- Mg3TiN3 (P63/mmc): DFT-r2SCAN crystallographic density Dx 3.35 g cm⁻³, decomposition energy (negative if stable) 249 meV/atom, cohesion energy 4.43 eV atom⁻¹, total DOS at the Fermi energy 0.16 per eV per atom
- L21 Fe₂TiSb (311): DFT-r2SCAN work function 3.78 eV
- Sc₂SnS₄ (#12): r²SCAN+rVV10 ΔHf -1.70 eV atom⁻¹
- Fe₃₂O₃₅ (#1): r²SCAN+U bulk modulus B0 159 GPa